Calculated properties

compound & space group & theory & result & experiment \\
\hline
La4Ta11VO36 & P1 & DFT-HSE06 & computed minimum direct energy gap 3.30 eV & - \\
Zn$_2$SnO$_4$ (zinc orthostannate) & R$\bar{3}$, no. 148 & DFT-HSE06 & computed minimum direct energy gap 2.87 eV; volumetric mass density 5.69 g/cm³ & Zn2SnO4 (spinel, Fd-3m): density 6.393 g/cm³ (X-ray density) \\
BaNbO$_6$SnTl & F$\bar{4}$3m, no. 216 & DFT-r2SCAN & computed minimum direct energy gap 2.39 eV & - \\
chalcopyrite AlAs$_2$Ga & - & DFT-HSE06 & computed minimum direct energy gap 2.08 eV; volumetric mass density 4.46 g/cm³; formation energy ΔE$_{cp}$ relative to the most competing phases 4 meV/atom & - \\
GaAsO4 & C2/m & DFT-HSE06 & computed minimum direct energy gap 3.95 eV; computed E$_{gap}$ with SO coupling 3.72 eV; volumetric mass density 5.07 g/cm³; formation energy ΔE$_{cp}$ relative to the most competing phases 120 meV/atom & GaAsO4 (hexagonal, P3121): density 4.2 g/cm³ \\
Sr3GeO5 & R3m & DFT-HSE06 & computed minimum direct energy gap 5.23 eV & - \\
AlCdLiTe$_3$ & C222, no. 21 & DFT-HSE06 & computed minimum direct energy gap 2.39 eV; computed E$_{gap}$ with SO coupling 2.13 eV & - \\
B$_3$In$_2$O$_9$Y & C2/c, no. 15 & DFT-HSE06 & computed minimum direct energy gap 5.33 eV; computed E$_{gap}$ with SO coupling 5.26 eV; volumetric mass density 5.02 g/cm³; formation energy ΔE$_{cp}$ relative to the most competing phases 15 meV/atom & - \\
Ba$_{23}$Mo$_8$O$_{48}$Pb & P1, no. 1 & r²SCANh & computed minimum direct energy gap 3.23 eV; computed E$_{gap}$ with SO coupling 3.17 eV; volumetric mass density 6.18 g/cm³; formation energy ΔE$_{cp}$ relative to the most competing phases 21 meV/atom & - \\
Br$_6$SnV$_2$ & P$\bar{1}$, no. 2 & r²SCAN+rVV10 & computed minimum direct energy gap 1.56 eV & - \\
Na2ReN3 & Cmc21 & DFT-HSE06 & computed minimum direct energy gap 2.85 eV; computed E$_{gap}$ with SO coupling 2.56 eV & - \\
KMo2(PO4)3 & C2 & r²SCAN+U & computed minimum direct energy gap 1.49 eV & - \\